Computed values

At the PBEsol level, β-Ge3N4 [P63/m] (+0.75% uniaxial strain along [1-100]) shows an E(ε) − E(0) of 0.438 meV per atom and a uniaxial normal stress (compression negative) of 1.589 GPa.
At the PET-OMAD-S+D3(BJ) (machine-learned potential) level, rhombohedral In2GaAl2N5 [R3m] ((0001) biaxial strain, ε = -2.4%) shows an E(ε) − E(0) of 16.13 meV per atom and an average in-plane stress (tensile positive) of -9.026 GPa.
At the rigid-ion Morse (force field) level, Ba3ZrTi2O9 [Cmmm] (+0.8% uniaxial strain along [100]) shows an E(ε) − E(0) of 0.684 meV per atom and a uniaxial normal stress (compression negative) of 2.028 GPa.
At the MACE-MPA-0 (machine-learned potential) level, Ge3SiO8 [R-3] (-1.6% uniaxial strain along [1-100]) shows an E(ε) − E(0) of 2.757 meV per atom and a uniaxial normal stress (compression negative) of -6.386 GPa.
At the PET-MAD-S 1.6 (machine-learned potential) level, orthorhombic CsCdI2Br [Pmmm] (ε_[010] = +2.4%, uniaxial) shows an E(ε) − E(0) of 2.550 meV per atom and a uniaxial normal stress (compression negative) of 0.843 GPa.
According to PBEsol, orthorhombic CaZn4Cu [Cmmm] ((001) biaxial strain, ε = +1.5%) (remark: doubtful) has an E(ε) − E(0) of 3.177 meV per atom.
At the Stillinger-Weber (force field) level, CdZn4S5 [I-4m2] (+3% biaxial strain in the (110) plane, other dimensions held) shows an E(ε) − E(0) of 17.14 meV per atom and an average in-plane stress (tensile positive) of 4.261 GPa.
According to PBEsol, rhombohedral Cd3BeS3Se [R3m] (shear strain of +3% between the [1-100] and [11-20] directions) has an E(ε) − E(0) of 1.655 meV per atom and a stress in shear of 0.786 GPa.
According to r²SCAN, monoclinic Ga6AsSb5 [Cm] (shear strain of +1.5% between the [001] and [010] directions) has an E(ε) − E(0) of 0.514 meV per atom and a stress in shear of 0.392 GPa.
According to PET-MAD-S 1.6+D3(BJ) (machine-learned potential), orthorhombic HfSnO4 [Cmmm] (ε_[001] = -1.2%, uniaxial) has an E(ε) − E(0) of 1.973 meV per atom and a uniaxial normal stress (compression negative) of -4.264 GPa.
At the PET-MAD-S 1.6 (machine-learned potential) level, orthorhombic InGaTe2 [I222] ((001)-plane biaxial strain: +2.4%, cell clamped out of plane) shows an E(ε) − E(0) of 6.150 meV per atom and an average in-plane stress (tensile positive) of 1.265 GPa.
According to CHGNet 0.3.0 (machine-learned potential), orthorhombic CaFeOS [Cmc21] ((001) biaxial strain, ε = -1%) (remark: doubtful: it relaxed to a cell whose proportions differ from the given one's by over 8%) has an E(ε) − E(0) of 0.656 meV per atom and an average in-plane stress (tensile positive) of -0.607 GPa.
According to SevenNet-0 (machine-learned potential), orthorhombic Pt3Ge2 [Cmcm] (ε_[010] = -1.2%, uniaxial) has an E(ε) − E(0) of 0.780 meV per atom and a uniaxial normal stress (compression negative) of -1.264 GPa.
At the SevenNet-0 (machine-learned potential) level, LiGaW2O8 [P2/c] (+4.5% shear strain between [001] and [010]) shows an E(ε) − E(0) of 4.578 meV per atom and a stress in shear of 2.881 GPa.
At the vdW-DF2 level, bulk Janus 3R-MoSSe (ε_[11-20] = +2%, uniaxial) shows an E(ε) − E(0) of 3.669 meV per atom and a uniaxial normal stress (compression negative) of 2.496 GPa.
According to PBEsol, tetragonal CdZnC4N4S4 [I-4] ((001) biaxial strain, ε = -2.4%) has an E(ε) − E(0) of 1.293 meV per atom and an average in-plane stress (tensile positive) of -0.420 GPa.
According to PBEsol, cubic rubidium zinc fluoride ((110)-plane biaxial strain: +2%, cell clamped out of plane) has an E(ε) − E(0) of 5.130 meV per atom.
At the PBEsol level, trigonal Sr3ZrTi2O9 [P-3m1] ((11-20)-plane biaxial strain: +1.5%, cell clamped out of plane) shows an E(ε) − E(0) of 6.516 meV per atom and an average in-plane stress (tensile positive) of 5.714 GPa.
According to MACE-MPA-0 (machine-learned potential), FeB-type TiSi [Pnma] (+1% biaxial strain in the (100) plane) has an E(ε) − E(0) of 2.043 meV per atom and an average in-plane stress (tensile positive) of 2.228 GPa.
According to PBEsol, NaZnF3 [Pnma] (+1.5% biaxial strain in the (001) plane) has an E(ε) − E(0) of 1.947 meV per atom and an average in-plane stress (tensile positive) of 1.836 GPa.
At the PBEsol level, tetragonal InGaN2 [P-4m2] (+4.5% strain along [001], no Poisson relaxation) shows an E(ε) − E(0) of 17.61 meV per atom and a uniaxial normal stress (compression negative) of 9.498 GPa.
According to EAM (force field), orthorhombic W5Mo2 [Fmmm] ((100) biaxial strain, ε = +1.5%) has an E(ε) − E(0) of 11.96 meV per atom and an average in-plane stress (tensile positive) of 7.942 GPa.
At the PET-OMAD-S (machine-learned potential) level, monoclinic HfSi3O8 [C2] (ε_[001] = +1.6%, uniaxial) shows an E(ε) − E(0) of 0.514 meV per atom and a uniaxial normal stress (compression negative) of 0.573 GPa.
According to PBEsol, an ultrathin sheet of WSeTe (strained +4.8% along both in-plane axes) has an E(ε) − E(0) of 55.87 meV per atom and an average in-plane stress (tensile positive) of 5.191 N/m.
According to PET-OMat-S (machine-learned potential), CaF2-type cobalt disilicide ((001)-plane biaxial strain: -4.5%, cell clamped out of plane) has an E(ε) − E(0) of 75.64 meV per atom and an average in-plane stress (tensile positive) of -21.84 GPa.
At the PBEsol level, monoclinic Cd3HgTe4 [Cm] ((010) biaxial strain, ε = -1.5%) shows an E(ε) − E(0) of 3.083 meV per atom and an average in-plane stress (tensile positive) of -0.870 GPa.
At the GFN1-xTB (tight binding) level, orthorhombic B4N3P [Pmm2] (ε_[010] = +3.6%, uniaxial) shows an E(ε) − E(0) of 15.97 meV per atom and a uniaxial normal stress (compression negative) of 18.88 GPa.
According to PET-OMAD-S (machine-learned potential), nitratine (sodium nitrate) ((0001) biaxial strain, ε = +1.2%) has an E(ε) − E(0) of 0.693 meV per atom and an average in-plane stress (tensile positive) of 0.724 GPa.
According to PW91, tetragonal RbKCl2 [P4/mmm] (ε_[100] = +0.5%, uniaxial) has an E(ε) − E(0) of 0.050 meV per atom and a uniaxial normal stress (compression negative) of 0.087 GPa.
At the PET-OMAD-S (machine-learned potential) level, rhombohedral In2Ga5As7 [R3m] ((0001) biaxial strain, ε = +1%) shows an E(ε) − E(0) of 1.774 meV per atom and an average in-plane stress (tensile positive) of 1.202 GPa.
At the r²SCAN+D3(BJ) level, rhombohedral Ga3AlSb4 [R3m] (ε_[0001] = +1%, uniaxial) shows an E(ε) − E(0) of 0.819 meV per atom and a uniaxial normal stress (compression negative) of 1.008 GPa.
According to PET-MAD-S 1.6 (machine-learned potential), orthorhombic GaAl3As4 [Amm2] ((100) biaxial strain, ε = -2.4%) has an E(ε) − E(0) of 12.14 meV per atom and an average in-plane stress (tensile positive) of -3.637 GPa.